DFT results

Within DFT (r2SCAN), NbMo2Se4Te2 [Cm] (remark: doubtful: it includes the strain energy of another functional's geometry) is found to have an enthalpy of formation of -0.63 eV atom⁻¹.

Within r²SCAN+SOC, Ga2AlNAs2 [Cm] (remark: doubtful: it includes the strain energy of another functional's geometry) is found to have an enthalpy of formation of -0.46 eV atom⁻¹.